Calculations on CuGaSe2, doped with 10^18.5 cm⁻³ Na, grown at 600 °C with anion share 0.8 and copper share 1 with VASP (PBEsol with hybrid band edges) yield a log10 of the holes per cm³ of 17.56, a log10 of the compensating charge per cm³ of 18.38 and a supersaturation of 0.0196 eV.
Calculations on Si: silicon with 1 Cu and 1 Li added, in charge state +1, structure 2d4bb4 with r2SCAN yield an energy from the start of -1.24 eV.